Simulation summary

formula, symmetry, method, remark, ΔE_mix vs. P4mm MgCdHg₂Te₄ and P4mm MgCdHg₂Se₄ [meV per atom]
Cd2 Hg4 Mg2 Se1 Te7, I4mm, r2SCAN meta-GGA, doubtful: the cell and its end members may not have kept one structure, 17.94
Cd2 Hg4 Mg2 Se7 Te1, I4mm, DFT (PBEsol), doubtful: the cell and its end members may not have kept one structure, 28.73